According to DFT-HSE06, the neutral point defect V_Zr (6-fold site) in Zr3Hf2N4 (P-3m1, #164) (36-atom simulation cell) has an average DOS within approximately ±0.4 eV of the Fermi level of 0.278 states/eV per atom.

At the DFT-r2SCAN level, 211 MAX phase AlTa2C shows an average DOS within approximately ±0.4 eV of the Fermi level of 0.291 states/eV per atom.

According to r2SCAN+rVV10, the neutral point defect V_Ta (next to 2 Fe, 6 Nb and 6 Ta) in FeNb2Ta3 (Cmmm, #65) (24-atom simulation cell) has an average DOS within approximately ±0.4 eV of the Fermi level of 1.079 states/eV per atom, a spin polarisation near the Fermi level of 3.50 %, a total spin magnetic moment of the cell of 3.335 μB and a largest atomic spin magnetic moment of 2.294 μB.

At the DFT-r2SCAN level, the neutral point defect Sn_Sr in SnCu2SrSb2 (P-3m1, #164) (24-atom simulation cell) (remark: doubtful) shows an average DOS within approximately ±0.4 eV of the Fermi level of 0.228 states/eV per atom.

According to DFT (LDA), Ba2Sr3Al5Sn (P-6m2) has an average DOS within approximately ±0.4 eV of the Fermi level of 0.422 states/eV per atom.

According to HISS, the point defect In_Pb in NbTiPb2O6 (Fm-3m, #225) (1 in every 8 substituted) (remark: doubtful) has an average DOS within approximately ±0.4 eV of the Fermi level of 0.179 states/eV per atom.

At the HISS level, Ag3Cu2Al5 (Cm) shows an average DOS within approximately ±0.4 eV of the Fermi level of 0.199 states/eV per atom.

At the r2SCAN+rVV10 level, the point defect Mn_Ru in Ir3Ru (P63/mmc, #194) (1 in every 6 substituted) shows an average DOS within approximately ±0.4 eV of the Fermi level of 0.999 states/eV per atom, a spin polarisation near the Fermi level of 2.34 %, a total spin magnetic moment of the cell of 2.724 μB and a largest atomic spin magnetic moment of 3.634 μB.

At the SCAN level, a neutral Hf vacancy (site 2 of 4) in Hf4SSe5Te2 (P3m1) (36-atom cell) shows an average DOS within approximately ±0.4 eV of the Fermi level of 0.118 states/eV per atom.

At the MS-B86bl level, a sheet of Nb2PtS6 shows an average DOS within approximately ±0.4 eV of the Fermi level of 0.142 states/eV per atom.

At the DFT (LDA) level, a neutral H interstitial in Ti3Cr2Si3 (P63/mcm) (32-atom cell) (remark: doubtful: the average over energy may be far from the value at the Fermi level itself, and can even change the other way) shows an average DOS within approximately ±0.4 eV of the Fermi level of 0.823 states/eV per atom.

At the DFT-HSE06 level, the point defect Br_Se (site 1 of 2) in WTa2Se2Te4 (P3m1, #156) (1 in every 8 substituted) (remark: doubtful: the cells may differ in a second way, such as a distortion that only some of them made, so their differences needn't come from the stated change) shows an average DOS within approximately ±0.4 eV of the Fermi level of 0.463 states/eV per atom.

According to DFT (LDA), the point defect Si_Ti in 211 MAX phase AlTi2C (1 in every 16 substituted) has an average DOS within approximately ±0.4 eV of the Fermi level of 0.424 states/eV per atom.

At the DFT-HSE06 level, the neutral point defect Mo_Ti in Mo7Ti (P4/mmm, #123) (32-atom simulation cell) shows an average DOS within approximately ±0.4 eV of the Fermi level of 0.409 states/eV per atom.

At the DFT-PBEsol level, W3VC4 (Fmm2, #42) shows an average DOS within approximately ±0.4 eV of the Fermi level of 0.453 states/eV per atom and a mixing enthalpy with respect to P-6m2 VC and P-6m2 WC of 4.618 meV atom⁻¹.

At the DFT-HSE06 level, the neutral point defect V_Ag (next to 2 Ag, 3 Hf and 6 Zn) in ZnAgHf (P-62m, #189) (27-atom simulation cell) shows an average DOS within approximately ±0.4 eV of the Fermi level of 0.538 states/eV per atom.

At the DFT (LDA) level, the neutral point defect V_Hf in TiHfSb (P4/nmm, #129) (24-atom simulation cell) shows an average DOS within approximately ±0.4 eV of the Fermi level of 0.763 states/eV per atom.

At the DFT-PBEsol level, the point defect Br_S in Sc4As2SeS (P2/m, #10) (1 in every 4 substituted) shows an average DOS within approximately ±0.4 eV of the Fermi level of 0.421 states/eV per atom.

At the BEEF-vdW level, La substituting for Sr (next to 3 Au and 4 Cu) in Sr2AuCu (P21/m) (1 in 16) shows an average DOS within approximately ±0.4 eV of the Fermi level of 0.574 states/eV per atom.

At the BEEF-vdW level, ordered Mg3Ga0.5Al0.5 (P4/mmm, #123) (remark: doubtful) shows an average DOS within approximately ±0.4 eV of the Fermi level of 0.377 states/eV per atom.

According to DFT-HSE06, Ta3Ni (Pm-3n) has an average DOS within approximately ±0.4 eV of the Fermi level of 0.775 states/eV per atom.

According to DFT-HSE06, the neutral point defect V_Si in Ir2Ca2GeSi (P4mm, #99) (24-atom simulation cell) has an average DOS within approximately ±0.4 eV of the Fermi level of 0.381 states/eV per atom.

According to DFT-PBEsol, a neutral B interstitial in Ba2MgPd4Sb3 (P-4m2) (30-atom cell) has an average DOS within approximately ±0.4 eV of the Fermi level of 0.413 states/eV per atom.

At the DFT-PBEsol level, the neutral point defect V_Cu (site 1 of 2) in Cu3La4S4O4 (Fmm2, #42) (30-atom simulation cell) (remark: doubtful: it relaxed to a cell whose proportions differ from the given one's by over 8%) shows an average DOS within approximately ±0.4 eV of the Fermi level of 0.427 states/eV per atom.